Calculated properties

Calculations on interstitial H near the interface of amorphous Al2O3 on bixbyite In2O3(001) (2.1 Å into the bixbyite In2O3 from interface 1, bonded to 1 O at charge +1, bonded to 1 In at charge -1) with r2SCAN (remark: one site in one model; one charge is only metastable; its depth differs with its charge; the same calculation in HSE06 missed its lab check) yield a transition level above valence band of bixbyite In2O3 (+1/0) of 4.41 eV.